Calculated properties

With HSE06 hybrid DFT, we obtain for the (11-20) surface of YIr2O6 [P-31m] (7.8 Å film) (remark: not the ground state; doubtful: this k-mesh is coarse for a metal) a work function Φ of 5.42 eV.
Calculations on Cu2B2S2TeSe [C2] with r2SCAN meta-GGA yield a V/N of 16.5 A^3/atom.
Calculations on Nb4TaGe3 [I4/mcm] with rev-vdW-DF2 yield an electronic density of states near the Fermi level (within about 0.4 eV) of 0.546 states/eV per atom.
Calculations on the Bi2KRbO4 (100) surface [C2] (6.5 Å thick layer) with r2SCAN meta-GGA yield a VBM depth below vacuum of 4.98 eV.
Calculations on a two-dimensional structure of ScGeBiTe4 with GGA-PBEsol (remark: doubtful) yield a VBM depth below vacuum of 5.70 eV.
With GGA-PBEsol, we obtain for a nickel dopant on a palladium site (Ni_Pd) (site 3 of 4) in AgPd9Zr2 [P4/mmm] (1 in every 18 substituted) a length of lattice vector a of 3.946 Å, a lattice constant c of 11.81 Å, an average bond length at the dopant site (12 nearest neighbors) of 2.756 Å and a relative change in mean atomic volume of -0.983 %.
With GGA-PBEsol, we obtain for a ruthenium dopant on a titanium site (Ru_Ti) in Al2BiTiO6 [R3] (1 in every 4 substituted) an electronic density of states near the Fermi level (within about 0.4 eV) of 0.299 states/eV per atom, a near-EF spin polarization of 71.33 %, a cell spin magnetic moment of 2 μ_B and a maximum local spin moment of 0.502 μ_B.
Calculations on a germanium dopant on an indium site (Ge_In) in In2AuPt2La3Mg [Amm2] (1 in every 8 substituted) with r2SCAN meta-GGA yield an electronic density of states near the Fermi level (within about 0.4 eV) of 0.594 states/eV per atom.
With WC, we obtain for a (0001) surface slab of Ga2PAs (t ≈ 13 Å, outermost Ga atoms replaced with Al) (remark: doubtful) a work function Φ of 3.92 eV.
With MACE-MPA-0 (machine-learned potential), we obtain for the Th2N2Se (11-20) surface [P-3m1] (8.0 Å thick layer) a surface formation energy of 1.08 J/m^2.
Calculations on neutral tellurium on the lead site (Te_Pb) (site 1 of 4) in CdPb4Se2Te3 [Cm] (30-atom simulation cell) with HSE06 hybrid DFT yield an average outward relaxation of the first-neighbor shell around the defect of 0.012 Å and a largest atomic shift in the host crystal of 0.481 Å.
With r2SCAN meta-GGA, we obtain for Cu substituting for Fe in cubic BaFeO3 [Pm-3m] (1 in 7) (remark: doubtful: two programs disagree under PBEsol) a relative change in mean atomic volume of 1.580 %.
With r2SCAN-L, we obtain for a neutral La interstitial in LaPtAlSi2 [I4mm] (45-atom cell) an electronic density of states near the Fermi level (within about 0.4 eV) of 0.366 states/eV per atom.
Calculations on Ba4SO3 [P-43m] with BEEF-vdW (remark: doubtful) yield an orientationally averaged effective hole mass (harmonic average) of 2.992 m₀.
With DFT-LDA, we obtain for a (001) surface slab of Al3Fe4 (~10 Å slab cut parallel to {100} of the cubic parent structure, with Ga occupying the outermost Al sites) a magnetic moment of 1.08 μB per atom.
Calculations on a (001) surface slab of La5Mg6Sr (~8 Å slab cut parallel to {110} of the cubic parent structure, with Lu occupying the outermost La sites) with HSE06 hybrid DFT yield a theoretical VBM–CBM gap of 0.00 eV.
Calculations on CdBiO3 [R3] with HSE06 hybrid DFT yield a Hill-averaged shear modulus GH of 37.53 GPa, an E_Hill of 101.5 GPa, a C11 of 206.6 GPa, a C12 of 121.3 GPa, a C13 of 72.11 GPa and a C33 of 132.7 GPa.
Calculations on a bismuth dopant on a selenium site (Bi_Se) in a sheet of gallium(II) selenide (1 in every 18 substituted) with DFT-LDA (remark: doubtful) yield a work function Φ of 5.48 eV.
With N12, we obtain for Al2Ga7InAs2Sb8 [Pm] an enthalpy of mixing ΔH_mix from the R3m end members In4AlAsSb4 and Ga4AlAsSb4 of 8.846 meV per atom.
Calculations on ZnCd3MgS3Se2 [Cm] with HSE06 hybrid DFT yield a formation energy from the elements of -0.93 eV atom⁻¹.
With SOGGA, we obtain for Hf2Zr3N4 [P-3m1] an electronic density of states near the Fermi level (within about 0.4 eV) of 0.457 states/eV per atom.
With vdW-DF3-opt2, we obtain for the Ga2InN2As (010) surface [Imm2] (5.4 Å thick layer) an electronic density of states near the Fermi level (within about 0.2 eV) of 0.233 states/eV per atom.
With GGA-PBEsol, we obtain for a neutral Ni vacancy (site 2 of 3) in Fe4Ni3 [P-1] (28-atom cell, Fe-rich) an energy of formation of 2.25 eV.
With HSE06 hybrid DFT, we obtain for a neutral yttrium vacancy (V_Y) in Tl2YNaCl6 [R-3] (40-atom host supercell, chemical potentials taken from the elemental phases) an energy of formation of 10.76 eV.
Calculations on a neutral Pd-on-Pt antisite (site 3 of 5) in Pt12Pd3Ga [P4/mmm] (32-atom cell) with TM yield an electronic density of states near the Fermi level (within about 0.4 eV) of 1.264 states/eV per atom.
With HSE06 hybrid DFT, we obtain for GaZr3Se [Cmcm] a V/N of 21.0 A^3/atom.
Calculations on a silicon dopant on a gallium site (Si_Ga) in GaCr3N [R-3m] (1 in every 7 substituted) with mBEEF yield an electronic density of states near the Fermi level (within about 0.4 eV) of 0.850 states/eV per atom.
Calculations on Cu5SbAs2Se8 [P1] (close dopant pair) with r2SCAN meta-GGA yield a length of lattice vector a of 7.717 Å, a unit-cell parameter b of 7.689 Å, a lattice constant c of 12.73 Å and a minimum Sb–Sb separation of 3.771 Å.
Calculations on the InPt2Ba2 (010) surface [C2/c] (9.3 Å thick layer) with HSE06 hybrid DFT (remark: doubtful: it includes the strain energy of another functional's geometry) yield a surface formation energy of 0.75 J/m^2.
Calculations on Al5In3N6P2 [P3m1] with vdW-DF2 yield an electronic density of states near the Fermi level (within about 0.4 eV) of 0.060 states/eV per atom.
With HSE06 hybrid DFT, we obtain for Al substituting for Fe (next to 8 Fe) in Fe6Co2PtNi [P4mm] (16.7% Al) an electronic density of states near the Fermi level (within about 0.4 eV) of 0.310 states/eV per atom, a near-EF spin polarization of -34.82 %, a cell spin magnetic moment of 21.07 μ_B and a maximum local spin moment of 3.561 μ_B.
With BEEF-vdW, we obtain for the (0001) surface of Fe2Ni7 [P-31m] (18.1 Å film) a magnetic moment of 1.10 μB per atom.